Q: What does HSE06 give for gold on the hafnium site (AuHf) in HfSiO4 (space group I4_1/amd)?
A: The nearest-neighbour distance d_NN of Au (neighbour: O), charge +3 is 1.93 angstrom, the distance of the Au atom from the lattice site, charge +3 is 0.44 angstrom, the nearest-neighbour distance d_NN of Au (neighbour: O), charge +2 is 1.99 angstrom, the distance of the Au atom from the lattice site, charge +2 is 0.45 angstrom, the nearest-neighbour distance d_NN of Au (neighbour: O), charge +1 is 1.97 angstrom and the distance of the Au atom from the lattice site, charge +1 is 0.44 angstrom.